Simulation summary

| Compound | Symmetry | Case | Method | Remark | Result |
|---|---|---|---|---|---|
| InAlPAs | P222_1 | - | PET-OMAD-S (machine-learned potential) | - | mean atomic volume 24.0 Å³/atom |
| (110)-oriented Ce2Ru2Al surface | Cmce | 10.1 Å thick | DFT (r2SCAN) | doubtful: the cells may differ in a second way, such as a distortion that only some of them made, so their differences needn't come from the stated change | surface energy γ 1.17 J/m² |
| (101)-oriented La2Y4Sn3O2 surface | I4/mmm | 4.6 Å thick | DFT-PBEsol | - | work function φ 2.64 eV |
| La4Ir3RhAu2 | Cm | - | r2SCAN-L | - | mean atomic volume 23.8 Å³/atom |
| Ba5Al6 | P-6m2 | neutral Ba self-interstitial, 33-atom supercell | DFT (r2SCAN) | - | density of states N(E) averaged over approximately EF ± 0.4 eV 0.557 states/eV per atom |
| (101)-oriented Ti4NbGe3 surface | I4/mcm | 11.3 Å thick | HSE12s | - | density of states N(E) averaged over approximately EF ± 0.2 eV 0.572 states/eV per atom |
| TaNbWSi6 | Fmm2 | neutral W-on-Si antisite (next to 1 Nb, 5 Si, 3 Ta and 1 W), 27-atom cell, from the pure elements | DFT-PBEsol | - | formation energy 2.92 eV |
| CaPdF5 | C2/c | - | SevenNet-l3i5 (machine-learned potential) | - | formation energy per atom -2.45 eV/atom |
| Sr2MgPd3Ge4 | P-4m2 | - | r2SCAN+SOC | - | density of states N(E) averaged over approximately EF ± 0.4 eV 0.456 states/eV per atom |
| Ag5Se4 | I4/m | - | DFT-PBEsol | without LO-TO splitting | highest optical phonon frequency at Γ 236 1/cm |
| (010)-oriented ordered Sc0.2In0.8N surface | Cm | 5.3 Å thick | DFT (r2SCAN) | - | surface energy γ 1.61 J/m² |
| Li7TaO6 | R3 | Ge substituting for Ta, 1 in 4 | DFT (r2SCAN) | - | calculated largest eigenvalue gap in the neighborhood of the Fermi level 4.780 eV; calculated occupied-unoccupied gap 0.000 eV |
| AuCu4In | F-43m | Mg dopant on an In site, 1-in-4 replacement | WC | - | density of states N(E) averaged over approximately EF ± 0.4 eV 0.335 states/eV per atom |
| Pt3Ge2 | Cmcm | - | DFT (LDA) | - | density of states N(E) averaged over approximately EF ± 0.4 eV 0.389 states/eV per atom |
| Y6IrRhO14 | C2 | - | SevenNet-l3i5 (machine-learned potential) | - | mean atomic volume 13.4 Å³/atom |
| MgNbRuAl | F-43m | neutral Ru antisite on the Al site, 32-atom supercell | DFT (r2SCAN) | - | total spin magnetic moment of the cell 4.973 μ_B; maximum atom-resolved spin moment 2.016 μ_B |